Simulation summary

## orthorhombic molybdenum hemicarbide (space group Pbcn), O interstitial, alternative low-energy configuration, O coordinated to 4 Mo and 3 C, 1.54 Å from the closest Mo site of the defect-free lattice
r²SCAN results
O LVM energy (lowest of 3 modes, fixed host): 64 meV
O vibrational energy ħω (middle of three modes, frozen host lattice): 73 meV
highest vibrational mode energy ħω of O (host atoms fixed): 98 meV